DFT results

- MgTiNb2 (space group Ibam): r2SCAN meta-GGA (remark: the magnetic order is undecided) net magnetic moment μ 0.00 μB/atom